compound & space group & functional & result \\
\hline
RbAg2F4 & C2/c & r²SCAN & energy above hull 45 meV/atom; cohesive energy 3.19 eV/atom; density 5.20 g/cm³ \\
Tl$_{2}$InPaS$_{4}$ (thallium indium protactinium sulfide) & P2/m & r2SCAN+rVV10 & field gradient Vzz (In) 2.32 ×10²¹ V/m²; field gradient's asymmetry (In) 0.95; quadrupole coupling size (In) 43.4 MHz; highest NQR line (In) 6.67 MHz \\